Q: What does DFT-PBEsol give for Ca3BiClBr2 [P4/mmm]?
A: The formation energy is -1.8 eV/atom.